Simulation summary

Compound & Symmetry & Case & Theory & Volume [Å³ per atom] \\
\hline
In3PSb2 & I4/mmm & +0.8% uniaxial strain along [001] & PET-OMAD-S (machine-learned potential) & 25.3 \\